First-principles data

Pd4Se (space group P-421c), +0.5% biaxial strain in the (001) plane; PET-OMAD-S (machine-learned potential); energy relative to the unstrained cell 0.386 meV/atom; mean in-plane stress, positive in tension 0.806 GPa
monoclinic ZrO2 (space group P21/c), -0.75% biaxial strain in the (010) plane; DFT (LDA); energy relative to the unstrained cell 1.054 meV/atom; mean in-plane stress, positive in tension -1.708 GPa
ZnPbO2 (space group P4mm), -2% uniaxial strain along [100]; DFT (LDA); energy relative to the unstrained cell 0.307 meV/atom; uniaxial stress, positive in tension -0.367 GPa
VNbO4 (space group Cmmm), +2% biaxial strain in the (010) plane; CHGNet 0.3.0 (machine-learned potential); energy relative to the unstrained cell 10.46 meV/atom; mean in-plane stress, positive in tension 7.147 GPa
LiInBr2I2 (space group P2/m), +2% biaxial strain in the (100) plane; PBE+D3(BJ); energy relative to the unstrained cell 3.172 meV/atom; mean in-plane stress, positive in tension 0.859 GPa
TiC (space group P63/mmc), +2% biaxial strain in the (10-10) plane, other dimensions held; PET-OMat-S (machine-learned potential); energy relative to the unstrained cell 12.98 meV/atom; mean in-plane stress, positive in tension 8.308 GPa
wurtzite InSb, -1.5% biaxial strain in the (0001) plane; DFT (LDA); energy relative to the unstrained cell 4.793 meV/atom; mean in-plane stress, positive in tension -1.544 GPa
Li2CdSiO4 (space group C2/m), +2.4% biaxial strain in the (001) plane; DFT-PBEsol; energy relative to the unstrained cell 6.803 meV/atom; mean in-plane stress, positive in tension 4.794 GPa
Mg3P2 (space group Pn-3m), +0.75% biaxial strain in the (111) plane; SevenNet-0 (machine-learned potential); energy relative to the unstrained cell 0.859 meV/atom; mean in-plane stress, positive in tension 0.815 GPa
Y2Sc2Al3N7 (space group R-3m), +3.6% shear strain between [1-100] and [0001]; DFT-PBE; energy relative to the unstrained cell 5.440 meV/atom; shear stress 4.344 GPa
tetragonal GeO2, +1.6% uniaxial strain along [100]; DFT-PBEsol; energy relative to the unstrained cell 1.187 meV/atom; uniaxial stress, positive in tension 2.909 GPa
Sn2GeSi (space group R3m), +2.4% biaxial strain in the (0001) plane; DFT-PBEsol; energy relative to the unstrained cell 12.14 meV/atom; mean in-plane stress, positive in tension 2.726 GPa
NaBiTi2O6 (space group C2/m), -1% biaxial strain in the (100) plane; DFT (r2SCAN); energy relative to the unstrained cell 1.630 meV/atom; mean in-plane stress, positive in tension -1.537 GPa
HgSnCO (space group R3m), +1.8% shear strain between [1-100] and [0001]; DFT-PBE; energy relative to the unstrained cell 0.597 meV/atom; shear stress 0.586 GPa
Hg2ClI (space group I4mm), +3% uniaxial strain along [110], other dimensions held; DFT (LDA); energy relative to the unstrained cell 3.250 meV/atom; uniaxial stress, positive in tension 1.109 GPa
Sn7Ge3Si6 (space group Pm), +3% biaxial strain in the (010) plane, other dimensions held; PET-MAD-S 1.6 (machine-learned potential); energy relative to the unstrained cell 19.24 meV/atom; mean in-plane stress, positive in tension 3.585 GPa